Computed values

Compound  Case  Method  Remark  Result
m-ZrO2 (001) slab in vacuum (P21/c, 6 cation layers)  2×1 cell, bare, doped with 1 Ge for Zr per 54 Å² cell, dopants in the outermost cation layer  LDA on r2SCAN+rVV10 geometries  not checked against measurements  solution energy E_sol of Ge from rutile-type GeO2, with release of monoclinic ZrO2 -0.495 eV per Ge; doping-induced change in the vacuum level difference (dopant-side surface minus opposite surface) -0.21 eV
unsupported (110) slab of rutile SnO2 (space group P42/mnm) containing 6 cation layers  2×1 cell, bare, doped with 1 Ge for Sn per 43 Å² cell, dopants in the outermost cation layer  PBEsol on r2SCAN+rVV10 geometries  not checked against measurements  solution energy (taking up rutile GeO2 and giving off rutile SnO2) 0.325 eV per Ge; doping-induced change in the vacuum level difference (dopant-side surface minus opposite surface) 0.21 eV
a free-standing (001) film of 6 cation layers cut from monoclinic (P21/c) Hf0.5Zr0.5O2  Hf and Zr in alternate planes, 2×1 cell, bare, doped with 1 Ge for Hf per 53 Å² cell, dopants in the second cation layer at the face with the lower vacuum level before doping  PBEsol on r2SCAN+rVV10 geometries  not checked against measurements  solution energy E_sol of Ge from rutile-type GeO2, with release of monoclinic HfO2 0.483 eV per Ge; change with doping in E_vac(high) − E_vac(low), with high and low denoting the faces as ranked before doping -0.10 eV